crystal & symmetry & case & functional & result \\
\hline
CrAuSe4 & P2/m & Ta substituting for Cr, 1 in 4 & r2SCAN & unit-cell parameter a 5.205 angstrom; lattice parameter b 3.700 angstrom; length of lattice vector c 7.221 angstrom; mean distance between the dopant and its 6 nearest neighbours 2.581 angstrom; volume change per atom 2.230 % \\
Zr3Ga3Al & #12 & - & PET-MAD-S 1.6 (machine-learned potential) & formation energy per atom -0.68 eV per atom \\